crystal & symmetry & system & theory & coherence fraction κC/(κP + κC) at 300 K from r2SCAN BTE calculations with one element's mass modified [%] & r2SCAN BTE 4ph share of heat-carrying phonon scattering at T = 300 K with mass substitution on one element [%] & phonon mean free path at 50% cumulative lattice thermal conductivity at 300 K (BTE, r2SCAN, one element's mass changed) [nm] & r2SCAN phonon thermal conductivity in the a direction at 300 K from Boltzmann transport theory with one element's mass artificially altered [W/mK] & phonon thermal conductivity along the b axis at T = 300 K from r²SCAN Boltzmann transport calculations with the mass of one atomic species modified [W/mK] & c-axis lattice thermal conductivity at 300 K from the Boltzmann transport equation in r2SCAN with the atomic mass of one element altered [W/mK] \\
\hline
CuCd2BS4 & I-4 & temperature: 300, mass of: Cd, mass: 200.6 & Boltzmann equation in r²SCAN, with Cd's mass set to 200.6 & 3.00 & 11.0 & 132.9 & 3.77 & 3.77 & 2.65 \\